Simulation summary

Within r2SCAN+rVV10, EtSH adsorbed on a free monolayer of WSe2 (coverage 0.66 per nm², intact) is found to have a minimum non-bonding separation of adsorbate H from surface Se of 2.95 Å.